Computed values

Within PBEsol, LiUFe4As4 (Cmmm, No. 65) is found to have an incompressibility of 137 GPa.
Within PBEsol+D3(BJ), CdMg4S2Se3 (I-4m2) is found to have an incompressibility of 54 GPa.